Formula	Symmetry	System	Method	Remark	d(Cr–P) for the 4 closest P atoms [Å]	Harmonic chromium–phosphorus stretch constant for the 4 closest phosphorus atoms [eV/Å²]
zinc-blende GaP	F-43m	Cr on Ga's site, charge -1, 4 unpaired electrons	DFT-HSE06	rough, as its electronic state depends on the k-points	2.40	6.3